DFT results

| Formula | Space group | Method | Remark | Hole effective mass (harmonic mean over directions) [mₑ] |
|---|---|---|---|---|
| Na2HgTe2 | I4/mmm | r2SCAN meta-GGA | doubtful | 0.771 |
| RbBaSbCl6 | P312 | AM05 | doubtful | 4.011 |